CaTi3O(PO4)3 (#11) was studied in r²SCAN+U, where its electron m* (∥ b) equals 1.5 m_e.
TbAg3(CN)6·3H2O (#193) was studied in r²SCAN+rVV10, where its m_e* in the ab plane equals 0.35 m_e and its m_e*[001] equals 7.5 m_e.
Li2AgTcF8 (#65) was studied in r2SCAN, where its m_e*[001] equals 2.1 m_e and its electron m* (∥ b) equals 14 m_e.
Within r2SCAN, K4Ac3BiO8 (#166) is found to have a m_e* in the ab plane of 5.6 m_e and a m_e*[001] of 2.8 m_e.
C14H12CdN8S2 (#15) was studied in r²SCAN+rVV10, where its m_e*[001] equals 2.1 m_e.
Li5GeP3 (P21/c) was studied in r2SCAN, where its electron m* at 4° relative to the a–b plane normal equals 0.57 m_e, its electron m* (∥ b) equals 1.1 m_e and its effective mass m_n* for electrons 4° away from the a axis equals 1.3 m_e.
Within r²SCAN+rVV10, Ag2Ge3Br8 (#12) is found to have an electron m* (∥ b) of 0.33 m_e, an electron effective mass m_e* along the a direction of 0.35 m_e and an effective electron mass along c* of 1.2 m_e.
Within r2SCAN, HoCrO4Br (#12) is found to have a conduction-band effective mass at 19° from the c axis of 2.9 m_e, an electron effective mass at 19° from the normal to the bc plane of 6.2 m_e and an electron m* (∥ b) of 9.5 m_e.